{"formula": "Ra2Sr4NiPdO10", "sg": "C2/m", "xc": "r²SCAN", "remark": "doubtful: it includes the strain energy of another functional's geometry", "mixing energy relative to RaSr2PdO5 and RaSr2NiO5 in the Immm structure [meV/atom]": 0.456}